H-terminated Si(110) (one H per surface Si atom), etch step (*Si)(*SiH)2SiH + HF(g) + HF(g) → (*Si)(*SiH)2SiF + HF(g) + H2(g) (HF replacing H, with a second HF as the proton's relay), lateral cell size: 1.25 nm²; HSE06-D3(BJ)//r²SCAN+rVV10 (remark: not checked against measurements); co-adsorption energy of both molecules before reaction (negative if bound): -0.47 eV; reaction energy (from the separated reactants to the separated products): -0.82 eV; reaction energy (from the separated reactants to the adsorbed products, before desorption): -1.15 eV; desorption energy of both gaseous products: 0.33 eV
Ti(HI)NI3 on N/Ti-terminated TiN(100); rev-vdW-DF2 (remark: this method missed its lab check); formation energy (against Ti(s), HI(g), NH3(g) and H2(g)): -6.83 eV
thermal ALD cycle [RhCl(PF3)2]2/purge/O3/purge for Rh growth on Rh(211), doses: 10 Pa for 2 s then 100 Pa for 10 s, with 5 s purges; a mean-field microkinetic model on r²SCAN+rVV10//rev-vdW-DF2 (worse than guessing on published processes) (remark: this model missed its lab check; every site acts as a step edge in the model; saturation is unsure, as dense layers rebuild the surface; the slab's lower magnetic state isn't used; no growth of Rh, with solid RhO2 favoured; that may be false, as this functional puts deposition too far uphill); net Rh growth per cycle (100 °C): 0.00 atoms/nm²; net Rh growth per cycle (200 °C): 0.00 atoms/nm²; net Rh growth per cycle (300 °C): 0.00 atoms/nm²
AlN (aluminum nitride), Si substituting for Al, charge 0, spin 1/2, about Cs symmetry, nucleus: N with 1 Si at 1.81 Å and 3 Al at 1.90 to 1.92 Å, 1.81 Å from the atom with the most spin; HSE06 (remark: this charge is never the stable one); net p spin on the atom (in its PAW sphere): 0.015 electrons
electron-induced loss of a singly charged chlorine cation from gas-phase PbOCl2 leaving neutral PbOCl and 2 free electrons; B2GP-PLYP-D3(BJ)//ωB97X-D3(BJ) (remark: not checked against measurements); thermochemical threshold energy at 0 K: 14.54 eV
amorphous phase of In-Ga-Zn-O with 10:1:1 cation stoichiometry, In atom (bonded to 5 O; 3.56 Å from the defect) at an O vacancy holding one H (charge -1; as H on metal; the missing O was bonded to 4 In; nearest metals In at 2.2 Å, In at 2.2 Å, In at 2.2 Å, In at 2.3 Å and In at 3.6 Å); LAK on r²SCAN geometries (remark: such values missed their lab check, which had only other elements; a learned potential made the glass; it may ionize in a larger cell; metals trap two of the electrons, and in HSE06 such forms are almost never as stable as charge +1; the sign means little, as η is near 1); quadrupole coupling C_Q of ¹¹⁵In: 247 MHz
Ru adatom on Ir(110); r²SCAN+rVV10 (remark: this method missed its lab check on barriers; functionals disagree on its spin; the slab's magnetism may be an artefact); hopping diffusion barrier in the second easiest direction: 1.644 eV
Si0.5Ge0.5(100)-(2×1) slab whose dimer atoms each carry one H, surface Si atom (bonded to H, Si and Ge, and to C of the adsorbate; level with the adsorbate-free surface's top heavy atom) beside reacted AlEt3 (split into C4H10Al (on Ge) and C2H5 (on Si)), surface concentration Γ = 0.82 nm⁻²; r²SCAN ΔSCF on r²SCAN+rVV10 geometries (remark: its lab check passed, but had no case like this; one random arrangement of the alloy; other products may be lower); core-level Si 2p3/2 binding energy (from the vacuum level of the adsorbate-free surface, calibrated to one measured line): 104.46 eV; core-level Si 2p3/2 binding-energy shift (relative to the substrate's own line): 0.50 eV; initial-state part of the Si 2p3/2 shift (relative to the substrate's own line): 0.05 eV; final-state (screening) part of the Si 2p3/2 shift (relative to the substrate's own line): 0.45 eV